* interstitial hydrogen near the interface between amorphous HfO₂ and the underlying amorphous InGaZn₄O₇, 1.1 Å into a-HfO₂ from interface 1, q = +1: 1 O neighbors, q = -1: 1 Hf + 1 Zn neighbors, E_F = E_VBM(a-InGaZn₄O₇), H₂ molecule reference: HISS (remark: one site in one model; its depth differs with its charge; not checked against measurements) E_form(q = -1) 4.11 eV
* InGaZnO4 (space group P2/m), Cr on Ga's site, Ga and Zn ordered in rows, charge 0, spin 3/2, about Cs symmetry, nucleus: In with 6 O at 2.15 to 2.21 Å, 3.63 Å from the atom with the most spin, mean of 2 alike: HSE06 hybrid DFT (remark: the isotropic part lacks core polarization) Fermi contact hyperfine parameter a of ¹¹⁵In 14.9 MHz, b(¹¹⁵In) (A∥ = a + 2b) 0.83 MHz
* interstitial H near the interface of pseudomorphic Si0.75Ge0.25 on Si(001), 1.3 Å into the Si from interface 1, bonded to 2 Si at charge +1, bonded to 1 Si at charge -1: HSE06 hybrid DFT (remark: one site in one model; a metastable level; this method missed its lab check) optical (vertical) defect level for charge 0 → +1, referenced to the valence band edge of Si₀.₇₅Ge₀.₂₅ 0.62 eV, lattice relaxation energy following the vertical 0 → +1 transition 0.05 eV, configuration-coordinate difference ΔQ between the +1 and 0 charge states 0.8 amu^½ Å
* gas-phase dissociative ionization e⁻ + Ru(acac)2 → Ru(acac)⁺ + acac + 2 e⁻, acac: acetylacetonato: PBE0-D3(BJ)//ωB97X-D3(BJ) (remark: not checked against measurements) minimum energy thermochemically required for the reaction at 0 K 10.93 eV
* an O vacancy in a stack of monoclinic ZrO2(010) between TiN(001) electrodes, 2.0 Å from the electrode's outer plane at interface 2, at a site bonded to 1 Ti + 2 Zr, 9.2×10¹³ per cm²: r2SCAN meta-GGA (remark: one site in one model) electron transfer to the electrode from the defect (QTAIM/Bader), number of electrons 0.53, shortest interatomic distance across the vacancy (Ti–Zr) 3.17 Å
* aluminum nitride (space group #186), wurtzite, equibiaxial tensile strain in the (101̄0) plane, out-of-plane stress relaxed: r2SCAN meta-GGA effective elastic constant of the slowest sound wave at a biaxial strain of 14% 49.7 GPa
* V_O with added S near the a-Al₂O₃/a-InGaZnO₄ interface, 2.0 Å deep in a-Al₂O₃, measured from interface 1: HSE06 hybrid DFT (remark: one site in one model) M_tot (spin) for charge state +1 1 μB, nearest-neighbor distance of the S atom, to Al, charge state +1 2.25 Å, partial charge of the sulfur atom from intrinsic atomic orbitals, charge state +1 -0.06 e, largest atomic Hirshfeld spin population, on S, charge state +1 0.59 μB
* cubic Y2O3 (space group Ia-3), N on O's site, charge -1, C1 symmetry, local vibrational mode: the only one: PBEsol at r²SCAN's lattice (remark: its lab check passed, but had no case like this) harmonic frequency 635 cm-1
* isolated system of one neutral aluminum atom and one neutral selenium atom, head-on approach along the lowest potential curve found, at the stated c.m. energy: scalar-relativistic r²SCAN (remark: not checked against measurements) minimum interatomic separation R_min in a collision at 1 eV 1.647 Å, minimum interatomic separation R_min in a collision at 3 eV 1.585 Å, minimum interatomic separation R_min in a collision at 10 eV 1.440 Å, minimum interatomic separation R_min in a collision at 30 eV 1.223 Å, minimum interatomic separation R_min in a collision at 100 eV 0.930 Å, minimum interatomic separation R_min in a collision at 300 eV 0.700 Å
* gas-phase reaction Sn(allyl)Cl3 → SnCl3 + allyl: a collision-limit estimate on r²SCAN-D4//PBE0-D3(BJ) (remark: not checked against measurements) log10 of an upper bound on the high-pressure rate constant in s⁻¹ at 200 °C -1.8, log10 of an upper bound on the high-pressure rate constant in s⁻¹ at 300 °C 1.8, log10 of an upper bound on the high-pressure rate constant in s⁻¹ at 400 °C 4.3
* transition state in the aqueous cleavage of the B-O bond of [BF3-OH]⁻ by HF with H3O⁺, 3 further explicit waters, etchant at 1 mol/L, its parts already together, direct path with no adduct; at this point: B-F forms, B-O breaks and H transfer: B3LYP-D4/C-PCM B–O distance to the leaving group 2.487 Å, abs(ν_imag) 150 cm-1, forming B–F bond distance 2.360 Å, angle θ between the incipient bond and the bond to the leaving group (LG) 173 °
* bixbyite (Ia-3) In₂O₃ with a hydroxylated (111) face carrying bridging OH at an areal density of 3.4 nm⁻², C atom (in CH3O3S; bonded to 3 H and S) of the adsorbed product of the step OH* + MeSO3H → O3SMe* + H2O, surface concentration Γ = 0.56 nm⁻²: r²SCAN ΔSCF on r²SCAN+rVV10 geometries (remark: not checked against measurements; the product may have lower forms) C 1s core-electron binding energy shift (ΔCEBE) from C attached to 3 H and one S in gaseous MsOH -1.28 eV, initial-state part of the C 1s shift (relative to C bonded to 3 H and S in gaseous MeSO3H) -0.20 eV, final-state (screening) part of the C 1s shift (relative to C bonded to 3 H and S in gaseous MeSO3H) -1.08 eV